We ran HSE on K1 O7 Se1 V2 [Pnma] and found that its calculated bandgap is 3.43 eV.